Computed values

ζ-Nb2O5, substitutional La impurity at the Nb site, 1 in 8 by r2SCAN+D3(BJ) => net magnetic moment of the simulation cell (spin only) 2 Bohr magnetons, largest atomic spin magnetic moment 1.090 Bohr magnetons
ZrTi2Sn2Se10 [C2/m], sheet, 1 layer by r2SCAN+D3(BJ) => energy of cleavage 0.33 J/m2
IrCu3 (11-20) [R-3m], 5.2 Å film by r2SCAN (remark: doubtful) => density of states within about 0.2 eV of the Fermi energy 0.765 states/eV per atom
CaYAgS3 (100) [P21/m], 14.6 Å film by r2SCAN+SOC => electron affinity χ 4.38 eV